DFT results

Hf3Ni2Si4 (space group C2/m), Al substituting for Si (3-fold site), 1 in 12 | r²SCAN+rVV10 | ΔE_sub: 0.60 eV
hexagonal Y6NiSiGe (space group P-6, #174) | optB86b-vdW | ΔHf: -0.51 eV/atom
MgCd3Hg4Te8 (space group Pmm2), neutral Hg-on-Cd antisite (site 1 of 3), 32-atom cell, from the pure elements | PBEsol | defect formation energy: 0.49 eV
tetragonal Co2AgS4 (space group I41/amd, #141), boron atom occupying a sulfur lattice site (B_S), site fraction 1/16 | N12 | average DOS within approximately ±0.4 eV of the Fermi level: 0.453 states/eV per atom
monoclinic ordered In0.375Ga0.125Al0.5As (space group Pm, #6) | PBEsol | calculated largest spacing between adjacent energy levels near the Fermi level: 0.681 eV | calculated HOMO-LUMO gap: 0.681 eV
tetragonal Ti3Fe4Ga(110) slab (space group P4/mmm, #123), 4.1-Å-thick slab | r²SCAN (remark: doubtful) | calculated energy gap: 0.00 eV
hexagonal MgTi5(11-20) slab (space group P-6m2, #187), 8.8-Å-thick slab | HISS | work function Φ: 3.43 eV
hexagonal TaNbCAs (space group P-6m2, #187), gallium atom occupying an arsenic lattice site (Ga_As) (next to 6 Nb), site fraction 1/8 | HSE12s | average DOS within approximately ±0.4 eV of the Fermi level: 0.259 states/eV per atom
monoclinic CaRhGe2 (space group C2/m, #12) | PBEsol | average DOS within approximately ±0.4 eV of the Fermi level: 0.494 states/eV per atom
Ta3WC3 (space group R3m) | MACE-MPA-0 (machine-learned potential) | bulk modulus K: 297 GPa
Ni2GeO4 (space group Fd-3m) | r²SCAN+rVV10 | largest on-site spin moment: 1.679 Bohr magnetons; vs lab value: ordered moment = 2.2 μB (cubic, for Ni, 4.2 K)
Mn2Bi3, (0001) surface slab, slab thickness of about 9 Å | AM05 | net magnetic moment μ: 1.30 μ_B/atom
monoclinic Ba2CaMoO6 (space group C2/m, #12), fluorine atom occupying an oxygen lattice site (F_O) (4-fold site), site fraction 1/18 | PBEsol | ΔE_sub: -0.82 eV
rhombohedral LiFeO3 (space group R-3, #148), cobalt atom occupying an iron lattice site (Co_Fe), site fraction 1/8 | PBEsol | ΔE_sub: 1.52 eV
B2 RhAl (space group Pm-3m, #221), platinum atom occupying a rhodium lattice site (Pt_Rh), site fraction 1/16 | PET-OMat-S (machine-learned potential) | ΔE_sub: 0.46 eV
orthorhombic K3NbO2S2(110) slab (space group Fmm2, #42), 13.7-Å-thick slab | HSE06 | surface formation energy: 0.25 J m⁻²
monoclinic Ba3Ga2(110) slab (space group C2/c, #15), 12.3-Å-thick slab | optPBE-vdW | average DOS within approximately ±0.2 eV of the Fermi level: 0.906 states/eV per atom
orthorhombic Y2Ni3(110) slab (space group Cmce, #64), 6.6-Å-thick slab | PBEsol | work function Φ: 3.45 eV
orthorhombic CuGeO3 (space group Pmma) | PBEsol+SOC (remark: not the ground state) | largest on-site spin moment: 0.613 Bohr magnetons | largest orbital moment magnitude on any atom: 0.057 Bohr magnetons
tetragonal ScSbSe(110) slab (space group P4/nmm, #129), 8.0-Å-thick slab | r²SCAN+rVV10 | work function Φ: 3.94 eV
HfV2O6 (space group C2/m) | HISS | electron effective mass m*: 1.85 m_0
trigonal K3V5O14 (space group P31m, #157), tantalum atom occupying a vanadium lattice site (Ta_V) (4-fold site), site fraction 1/10 | HSE06 | calculated largest spacing between adjacent energy levels near the Fermi level: 3.449 eV | calculated HOMO-LUMO gap: 3.449 eV
tetragonal YMnPt6 (space group P4/mmm, #123), copper atom occupying a platinum lattice site (Cu_Pt) (next to 4 Mn and 8 Pt), site fraction 1/24 | HSE06 (remark: doubtful) | total spin magnetic moment of the cell: 22.48 Bohr magnetons
monoclinic Hf2ZnSi(010) slab (space group P21/m, #11), 9.2-Å-thick slab | HSE06 (remark: doubtful: it includes the strain energy of another functional's geometry) | surface formation energy: 2.19 J m⁻²
orthorhombic B4PN3 (space group Imm2, #44) | M06-SX | calculated energy gap: 2.48 eV
Cu3AsS4 (space group P-43m), Ge substituting for S, 1 in 16 | PBEsol+D3(BJ) (remark: doubtful: it includes the strain energy of another functional's geometry) | ΔE_sub: 1.48 eV
Sr2Ti3O8 (space group C2/m), In substituting for Ti (site 2 of 2), 1 in 6 | r²SCAN+D3(BJ)-ATM | calculated largest spacing between adjacent energy levels near the Fermi level: 2.311 eV | calculated HOMO-LUMO gap: 0.900 eV
tetragonal ordered Cd0.5Zn0.5S(110) slab (space group I-42d, #122), 4.0-Å-thick slab | HSE06 | calculated direct gap Eg,dir: 3.463 eV
NbNiGe (space group Pnma), (010) surface, 5.6 Å film | HSE06 | work function Φ: 4.68 eV
tetragonal Rh2AgSn2(101) slab (space group P4/mbm, #127), 11.4-Å-thick slab | r²SCAN | average DOS within approximately ±0.2 eV of the Fermi level: 0.431 states/eV per atom
Sr2GeSe4 (space group Ama2), Bi substituting for Se (3-fold site), 1 in 16 | vdW-DF2 (remark: doubtful: it includes the strain energy of another functional's geometry) | ΔE_sub: 2.29 eV
trigonal Zr2Sn2PtS10 (space group P-3m1, #164), scandium atom occupying a zirconium lattice site (Sc_Zr), site fraction 1/6 | PET-OMat-S+D3(BJ) (machine-learned potential) | ΔE_sub: 0.27 eV